DFT results

rVV10 predicts that a (0001) slab of MgNiO₃ [#148] (18.0 Å thick film) (remark: doubtful: it includes the strain energy of another functional's geometry) has a surface energy per unit area of 1.25 J/m^2.
HSE06 gives a (110) slab of Cs₂TaBr₂I₄ [#12] (19.3 Å thick film) (remark: doubtful: it includes the strain energy of another functional's geometry) a surface energy per unit area of 0.04 J/m^2.
PBEsol gives a (100) slab of CaMnRuGe₂ [#119] (8.0 Å thick film) a surface energy per unit area of 1.65 J/m^2.
optB88-vdW predicts that a (110) slab of HfAgCuIn [#216] (13.8 Å thick film) (remark: doubtful: it includes the strain energy of another functional's geometry) has a surface energy per unit area of 1.21 J/m^2.